Computed values

formula  symmetry  system  method  remark  result
bare β-Ga2O3(010)  -  surface Ga atom (bonded to 3 O, and to Cl of the adsorbate; 0.1 Å above the adsorbate-free surface's top heavy atom; Ga-O 1.77 to 1.91 Å, Ga-adsorbate Cl 2.31 Å; one of 2 alike) beside reacted HfCl4 (split into Cl3Hf (on Ga and O) and Cl (on Ga)), coverage 0.73 per nm²  r2SCAN ΔSCF on r2SCAN+rVV10 geometries  its lab check passed, but had no case like this; the surface is metastable, as it has a lower form; its calibration, in a metal, may not carry over; other products may be lower  core-level Ga 2p3/2 binding energy (from the vacuum level of the adsorbate-free surface, calibrated to one measured line) 1123.25 eV
bixbyite indium sesquioxide  -  W substituting for In neighboring N substituting for O (WIn–NO), global-minimum configuration found for each charge state  HSE06  the pair may not be bound; an unsure charge correction; not checked against measurements  pressure coefficient of the transition level's height above the valence band (+4/+2) -32 meV/GPa; pressure coefficient of the transition level's depth below the conduction band (+4/+2) 69 meV/GPa
Si (elemental silicon)  -  B at a substitutional site (BSi), defect charge of -1  HSE06 (partly with r2SCAN force constants) + T-matrix  not checked against measurements  lowest resonant phonon-scattering frequency (sharp or broad, from the scattering phase shifts) 7.0 THz
Cl-Ge(100)(2×1) with one Ge-Cl bond on each dimer atom  -  one impact of a neutral 25 eV Ar atom, 0° incidence, line of flight 0.90 Å from Cl located 2.0 Å above the top and 0.65 Å from Ge located at the top, surface temperature 0 K  r2SCAN molecular dynamics  not checked against measurements; one trajectory, not a mean  number of the slab's bonds left broken (between the atoms that remain, after relaxing) 2; number of new bonds in the slab (between the atoms that remain, after relaxing) 2
hydroxylated α-Al$_{2}$O$_{3}$(0001) surface with 15.3 bridging OH groups per nm²  -  band of the O-H stretch of weakly hydrogen-bonded OH bonded to two Al (the lower in wavenumber of 2 such; one mode per cell) at the reacting site after the step O-SiMe3* + Al2Me6 → O-Al2Me5* + SiMe4 (earlier: SiMe3(NMe2) binds at O-H and loses NMe2 as HNMe2), computational cell 1.4 nm² in area  rev-vdW-DF2  the product may have lower forms  mean length of the stretching bonds 0.971 Å
hydroxylated monoclinic HfO2(-111), with 2.3 terminal OH and 2.3 bridging OH per nm²  -  surface Hf atom (bonded to 6 O, and to O of the adsorbate; 1.6 Å below the adsorbate-free surface's top heavy atom; one of 3 alike) beside intact adsorbed Co(CO)3(NO), coverage 0.76 per nm²  PBEsol ΔSCF on r2SCAN+rVV10 geometries  its lab check passed, but had no case like this; its calibration, in a metal, may not carry over; a bond of the surface opens; less sure for a transition metal in a compound  core-level Hf 4f7/2 binding energy (from the vacuum level of the adsorbate-free surface, calibrated to one measured line) 21.12 eV
single Pd adatom at a square-microfacet (A-type) step on the Au(111) surface  -  -  transition-state theory on r2SCAN+rVV10  this method missed its lab check on barriers; the prefactor is assumed, and may be tenfold off; only a scale, as the barrier is under 3 kT  rate per path of descending the step by exchange (400 °C) 7.7e+10 s⁻¹
a shorted capacitor of polar (Pca21) Hf0.5Zr0.5O2 (001) between Re(0001) electrodes  -  8 cation planes thick, ordered alloy, hcp Re strained to fit the film, abrupt single-domain model, polarization counted from cubic fluorite  PBEsol in Quantum ESPRESSO on r2SCAN+rVV10 geometries  the same calculation in HSE06 missed its lab check; the electrode is strained by up to 5.5%  electron barrier (interface that the polarization points away from) 1.32 eV; electron barrier (interface that the polarization points toward) 2.18 eV; hole barrier (interface that the polarization points away from) 2.75 eV; hole barrier (interface that the polarization points toward) 1.90 eV
gaseous CrCp2  -  name: bis(cyclopentadienyl)chromium  G0W0@ωB97X-D3(BJ)//ωB97X-D3(BJ)  not checked against measurements  binding energy of occupied level 7 (counted from the highest, with levels of like energy grouped) 9.3 eV; binding energy of occupied level 8 (counted from the highest, with levels of like energy grouped) 12.4 eV; binding energy of occupied level 9 (counted from the highest, with levels of like energy grouped) 13.0 eV; binding energy of occupied level 10 (counted from the highest, with levels of like energy grouped) 13.6 eV; binding energy of occupied level 11 (counted from the highest, with levels of like energy grouped) 13.7 eV; binding energy of occupied level 12 (counted from the highest, with levels of like energy grouped) 17.4 eV
non-crystalline In-Zn oxide of metal composition In:Zn = 2:1  -  O atom (neighbours In at 2.04 Å (which has 4 O), In at 2.10 Å (5 O), In at 2.34 Å (5 O), In at 2.47 Å (6 O); 2.39 Å from the defect) at an O vacancy (charge +2; the missing O was bonded to 3 In and 1 Zn; nearest metals In at 2.3 Å, In at 2.3 Å, In at 2.6 Å, Zn at 2.7 Å and In at 3.3 Å)  HSE06 on r2SCAN geometries  such values missed their lab check; a learned potential made the glass; includes a lasting rearrangement of the glass  quadrupole coupling C_Q of ¹⁷O -2.40 MHz; field-gradient asymmetry η 0.15
GaN (gallium mononitride)  -  Ga vacancy defect neighboring Ca substituting for Ga (VGa–CaGa), total magnetization (μB): 1 for q = +1, 0 for q = 0  HISS  the same atoms are lower as another defect  mass-weighted displacement ΔQ between the charge states (+1/0) 2.10 amu^½ Å; largest displacement of an atom between the charge states (+1/0) 0.15 Å
unpassivated AlN(10-10) surface  -  etch step (*F)(*NH)AlF2 → the surface without it + AlF3(g) (AlF3 leaving; once the site has reacted with 3 HF), simulation box with 0.93 nm² in-plane area  r2SCAN+rVV10  the initial surface has a lower form  zero-point correction to the reaction energy (to the separated products) -0.07 eV
NbN (niobium(III) nitride)  P-6m2, No. 187  Cd impurity, rich limits from the elemental reference phases or the onset of spontaneous vacancy formation, neglecting secondary compound phases  r²SCAN  not checked against measurements; a structure wasn't relaxed in its final electronic state; a lower, disordered structure isn't counted; this route is in doubt  equilibrium activation energy of diffusion as an interstitial, from its most stable site (Nb-rich) 10.77 eV; equilibrium activation energy of diffusion as an interstitial, from its most stable site (N-rich) 13.42 eV
BP (F-43m) with Sn on 6.25% of the B sites (2.7×10²¹ cm⁻³)  -  periodic array of neutral dopants, at the undoped r2SCAN lattice, no spin-orbit coupling  TASK on r2SCAN geometries  the same calculation in HSE06 missed its lab check  optical effective mass of the electrons 0.417 m_e; unscreened plasma energy 2.98 eV
amorphous In-Ga-Zn-O (In:Ga:Zn = 3:1:1)  -  O atom (neighbours Ga at 1.98 Å (which has 4 O), In at 2.05 Å (4 O), In at 2.06 Å (5 O), Zn at 2.11 Å (4 O); 1.87 Å from the defect) at an O vacancy (charge +2; the missing O was bonded to 3 In and 1 Zn; nearest metals Zn at 2.1 Å, In at 2.3 Å, In at 2.4 Å, In at 2.6 Å and Ga at 3.8 Å)  HSE06 ΔSCF on r2SCAN geometries  not checked against measurements; a learned potential made the glass; without the cell's charged background, about 0.2 eV higher per unit of positive charge  core-level O 1s binding-energy shift (relative to its element's mean in the defect-free film) 1.56 eV
bare (0001)-oriented cobalt surface  -  O atom (in C5MoO5; bonded to C, and to Co of the surface; one of 2 alike) of the adsorbed product of the step Mo(CO)6 → Mo(CO)5* + CO*, surface coverage 1.19 nm⁻²  RPBE ΔSCF on r2SCAN+rVV10 geometries  not checked against measurements; the product may have lower forms  core-level O 1s binding-energy shift (relative to O bonded to C in gaseous hexacarbonylmolybdenum, after adding the adsorbate-free surface's work function) -3.86 eV
reaction Al(CH3CH(CH2)CH3)2(iPr-amd)* → Al(CH3CH(CH2)CH3)(iPr-amd)* + CH3CH(CH2)CH3* on Al-terminated NiAl(100)  -  iPr-amd: N,N'-diisopropylacetamidinate  rev-vdW-DF2  this method puts whole depositions too far uphill  reaction energy (each species adsorbed separately) -1.29 eV
α-cristobalite SiO$_{2}$(101) with a single-silanol density of 4.9 nm⁻²  -  band of the bend of OH bonded to Si (mixed with the Si-O stretch of OH bonded to Si; motion of the slab's own bonds; one mode per cell) at the reacting site after the step O-HfCl3* + H → O-HfCl2* + HCl (earlier: HfCl4 binds at O-H and loses Cl as HCl), computational cell 1.6 nm² in area  r2SCAN+rVV10  the product may have lower forms  share of the named motion in the band 43 %
Ag interstitial in a-HfO$_{2}$  -  charge: 0, configurational average over supercells  PBEsol on r2SCAN geometries  not checked against measurements; a learned potential made the glass; a lower path may be missing; charge or spin leaves the guest in some cells; may be too low, as a lower state was found  barrier to migrate 10 Å from its lowest site 2.55 eV
WC (tungsten monocarbide)  P-6m2, No. 187  B bound to the C vacancy, B coordinated by 6 W and 2 C, vacancy formation energy included, B referenced to α-rhombohedral boron and removed C to elemental C  RPBE on rescaled r2SCAN geometries  not checked against measurements  solution energy (without zero-point energy) 0.68 eV
a single Co adatom on graphene under 3% of biaxial tension  -  -  transition-state theory on r2SCAN+rVV10  this method missed its lab check on barriers; assumes that the spin changes freely along the path  rate per path of hopping in the easiest direction (25 °C) 3.9e+10 s⁻¹; rate per path of hopping in the easiest direction (100 °C) 1.2e+11 s⁻¹; rate per path of hopping in the easiest direction (250 °C) 4.7e+11 s⁻¹
bare (0001)-oriented ruthenium surface  -  Cl atom (in Cl3Si; bonded to Si) of the adsorbed product of the step SiCl4 → SiCl3* + Cl*, surface coverage 0.99 nm⁻²  PBEsol ΔSCF on r2SCAN+rVV10 geometries  its lab check passed, but had no case like this; the product may have lower forms  core-level Cl 2p3/2 binding energy (from the Fermi level, calibrated to one measured line) 199.10 eV
surface reaction CHCCHCCO_ads → CHCCHC_ads + CO_ads over Rh(100)  -  -  optB88-vdW//rev-vdW-DF2  not checked against measurements  reaction energy (each species adsorbed separately) -0.73 eV
2H-tungsten(IV) sulfide  -  interstitial H neighboring Cl substituting for S (H$_{i}$–Cl$_{S}$), 2H polytype, at the measured lattice, charge -1, Cs symmetry, local vibrational mode: the 5th highest of 5, mostly of atoms other than the defect's H, in a phonon gap  r²SCAN  its lab check passed, but had no case like this  isotope shift of the harmonic wavenumber (³⁷Cl in place of ³⁵Cl at a Cl 2.06 Å from the defect's H) -5.1 cm-1
SiO$_{2}$ on InGaZnO$_{4}$ (both amorphous)  -  O atom (bonded to 1 Si at 1.69 Å, 1 Ga at 1.87 Å and 1 In at 2.33 Å; 3.0 Å from the defect's centre; 0.1 Å into the amorphous InGaZnO4 from the interface) at an O vacancy with added S (charge 0; 1.5 Å into the amorphous InGaZnO4 from the interface) in a stack  PBEsol ΔSCF on HSE06 geometries  atoms' shifts narrowly missed their lab check; one small model of the interface  core-level O 1s binding-energy shift (relative to the same atom without the defect) -0.22 eV; initial-state part of the O 1s shift (relative to the same atom without the defect) -0.21 eV; final-state (screening) part of the O 1s shift (relative to the same atom without the defect) -0.01 eV
O interstitial near the Al$_{2}$O$_{3}$/4H-SiC(0001) interface  -  0.4 Å into the amorphous Al2O3 from interface 2, the C face, (000-1), of 4H-SiC against Al2O3, bonded to 1 C + 2 Si at charge +2, bonded to 1 Al + 1 C at charge -2  HISS  one site in one model; includes a wider rearrangement of the stack; involves a charge that breaks a bond of the interface's own; not converged with the cell's size; the same calculation in HSE06 missed its lab check  transition level above valence band of 4H-SiC (0/-2) 1.40 eV
interstitial Cl in a-InGaZnO$_{4}$ at a reduced density of 4.75 g/cm³  -  at a site where it rests at charge -1 as a chloride ion, with Cl bonded to Zn at 2.25 Å, Fermi level at the conduction band minimum, against ½Cl2  HSE06  a learned potential made the glass; not checked against measurements; one site in one model  formation energy (charge -1) -1.85 eV
monoclinic zirconium oxide  P2$_{1}$/c, No. 14  Si substituting for Zr neighboring Ga substituting for Zr (SiZr–GaZr), charge -1, atom: Ga with 6 O at 1.92 to 2.09 Å, part of the defect  r²SCAN  -  Bader charge of Ga (ground state) 2.00 e
gaseous LaCl2(OEt)  -  name: dichloro(ethoxo)lanthanum  CCSD(T)//ωB97X-D3(BJ)  not checked against measurements  vertical ionization energy 10.25 eV; adiabatic ionization energy 9.40 eV; vertical electron affinity 0.98 eV; adiabatic electron affinity 1.07 eV; anion vertical detachment energy 1.20 eV
non-crystalline Ga-Zn oxide of metal composition Ga:Zn = 2:1  -  Ga atom (with a share of the trapped electrons; neighbours O at 1.87, 1.94 and 1.95 Å; nearest metal Zn at 2.33 Å; 5.92 Å from the defect) at interstitial H (charge -1; as a hydroxyl; nearest metals Zn at 2.3 Å, Ga at 2.4 Å, Zn at 2.9 Å, Ga at 2.9 Å and Ga at 3.1 Å)  r²SCAN  such values missed their lab check; a learned potential made the glass; metals trap two of the electrons; includes a lasting rearrangement of the glass  quadrupole coupling C_Q of ⁷¹Ga -25.1 MHz; field-gradient asymmetry η 0.17
Mo (molybdenum)  Im-3m, No. 229  F–F complex, with each F sitting off-centre in its own Mo vacancy,, 108 atoms in the defect-free supercell  RPBE on rescaled r2SCAN geometries  the same calculation in r2SCAN missed its lab check on indium's pairs in Cu and Ag; may include binding to the vacancy beside F; the two sharing one site, which wasn't tried, may be lower; the interaction reaches far, so further shells and periodic images may matter  binding energy (of the most stable configuration found, positive if they attract) 1.967 eV
the transition state for diffusion of B into the Si-terminated hexagonal MoSi2(10-11) surface  -  1.4 B atoms/nm², between its most stable site on the surface and that up to 2.15 Å deep  rev-vdW-DF2  -  height of B above the clean surface's top atoms -1.05 Å; distance from B to the nearest Si 1.93 Å; distance from B to the nearest Mo 2.17 Å; Bader charge of B -1.09 e